r2SCAN predicts that B22P3S4 [P-3m1] has a shear modulus μ of 55 GPa and a Young's modulus of elasticity of 133 GPa.